formula & case & functional & remark & result \\
\hline
Cl on the Cu site at the (112)[11̄0] symmetric tilt grain boundary in θ-CuAl₂ & preferred segregation site, areal solute density 1/0.83 nm⁻² & DFT-r2SCAN & - & solute-to-nearest-Al distance for the Cl solute 2.27 Å; atoms-in-molecules (AIM) charge of the Cl solute atom -1.10 e; Voronoi volume VV of solute Cl 18.4 Å³ \\
Cl substituting for Al at the coincidence interface of Al3Sc(111) with two sheets of graphene & most stable site, one solute atom per 0.87 nm², matched at 3:16 surface cells, rotated by 30°, graphene strained by 1.8% and 1.8% & r²SCAN+rVV10 & an idealized interface, with no sites tried inside the graphene & solute-to-nearest-Al distance for the Cl solute 2.33 Å; solute-to-nearest-Sc distance for the Cl solute 2.44 Å; solute-to-nearest-C distance for the Cl solute 3.00 Å; atoms-in-molecules (AIM) charge of the Cl solute atom -0.88 e; Voronoi volume VV of solute Cl 24.2 Å³ \\
Sc-site Cl at the [001] symmetric tilt Σ5 (210) boundary in the L1₂ intermetallic Al₃Sc & preferred segregation site, areal solute density 1/1.12 nm⁻² & DFT-r2SCAN & - & solute-to-nearest-Al distance for the Cl solute 2.47 Å; solute-to-nearest-Sc distance for the Cl solute 2.86 Å; Voronoi volume VV of solute Cl 22.4 Å³ \\
Cl→Al substitution (Cl in place of Al) at the Σ3 (112)[11̄0] symmetric tilt GB in CsCl-structure IrAl & preferred segregation site, areal solute density 1/0.88 nm⁻² & DFT-r2SCAN & - & solute-to-nearest-Al distance for the Cl solute 2.24 Å; solute-to-nearest-Ir distance for the Cl solute 2.45 Å; atoms-in-molecules (AIM) charge of the Cl solute atom -0.67 e; Voronoi volume VV of solute Cl 15.3 Å³ \\
Cl at the Sc site in the (111)-oriented Al₃Sc/TiN coincidence-lattice interface with N-terminated TiN & most favorable segregation site, 1 solute per 0.87 nm², supercell with 1:4 surface cells, rotation angle 0°, in-plane strains in TiN of -3.4% and -3.4% & DFT-r2SCAN & an idealized interface, with no sites tried inside the TiN & solute-to-nearest-Al distance for the Cl solute 2.37 Å; solute-to-nearest-N distance for the Cl solute 3.07 Å; atoms-in-molecules (AIM) charge of the Cl solute atom -1.15 e; Voronoi volume VV of solute Cl 17.0 Å³ \\